Crystal, Symmetry, System, Method, Remark, Result
HfZrO4 (HZO), Pc, "Sb substituting for Hf (Sb_Hf), an ordered alloy, in its lowest form at each charge", hybrid DFT (HSE06), not checked against measurements, "relaxation volume for q = +1, EF at the VBM 1.7 Å^3; Ω_rel for q = +1 with EF at the conduction-band minimum 3.4 Å^3; slope of defect formation energy vs. (001) biaxial tensile strain, charge state +1, Fermi level at VBM -48 meV/%; strain sensitivity of the charged-state formation energy at the VBM, q = +1, uniaxial tensile stress along [100], signed per unit tensile strain -79 meV/%"
Mg3Au, P63cm, r2SCAN structure, hybrid DFT (HSE06), -, "ballistic-limit conductance per cross-sectional area, current crossing the (0001) plane 0.405 ×10¹⁵ S/m²; ballistic-limit conductance per cross-sectional area, current crossing the (10-10) plane 0.484 ×10¹⁵ S/m²; ballistic-limit conductance per cross-sectional area, current crossing the (11-20) plane 0.498 ×10¹⁵ S/m²; ballistic-limit conductance per cross-sectional area, current crossing the (10-11) plane 0.471 ×10¹⁵ S/m²"
interstitial Mo in amorphous Ti42C17N41, -, "relaxed from the largest voids, mean over sites", DFT (r2SCAN), not checked against measurements; a learned potential made the glass, formation energy with μ_Mo = E(bulk Mo) 0.68 eV
RuAl6, Cmcm, "r2SCAN structure, axes b < a < c", HSE06 + Boltzmann transport with a constant relaxation time, the same calculation in r2SCAN missed its lab check on Hall coefficients for a constant mean free path; a component's sign depends on the scattering that is assumed; so anisotropic that a polycrystal's value can lie far from the mean, "ordinary low-field Hall coefficient RH for B ∥ a at 295 K (negative for electrons) 0.530 ×10⁻¹⁰ m³/C; ordinary low-field Hall coefficient RH for B ∥ b at 295 K (negative for electrons) 8.53 ×10⁻¹⁰ m³/C; ordinary part of the weak-field Hall coefficient at 295 K for H//c (RH < 0 if electron-like) 21.8 ×10⁻¹⁰ m³/C; ordinary RH at 295 K (low-field limit, directional average, negative if electron-like) 10.3 ×10⁻¹⁰ m³/C"
the reaction SiH(CH3)3* → SiH(CH3)2* + CH3* on Ru(0001), -, -, harmonic transition-state theory on rev-vdW-DF2, this method missed its lab check on barriers; it probably has a faster way to split, "log10 of the forward rate constant in s⁻¹ at 200 °C 3.3; log10 of the forward rate constant in s⁻¹ at 300 °C 4.5; log10 of the forward rate constant in s⁻¹ at 400 °C 5.3; log₁₀(k_−1/s⁻¹), reverse step, per site with θ = 1 for each reacting adsorbate, T = 300 °C -10.9; reactive sticking coefficient at 300 °C (log10) -7.4"
removal of one oxygen atom from an isolated ReO3(OH) molecule to leave ReO2(OH), -, -, PBE0-D3(BJ)//ωB97X-D3(BJ), not checked against measurements, bond cleavage energy at 0 K 5.90 eV
"layered hexagonal phase of GaN containing zinc at 25% and titanium at 25% of the cation sites, constrained to stay flat", -, "stress-free, one quasi-random Ga24Zn12Ti12N48 cell", DFT (r2SCAN), not checked against measurements, lattice parameter a 3.374 Å; cell parameter c 4.575 Å
the gas-phase dissociation allyl⁻ → C2H3⁻ + CH2, -, parent molecule: allyl radical, ωB97M-V//ωB97X-D3(BJ), not checked against measurements, fragmentation energy at 0 K 5.13 eV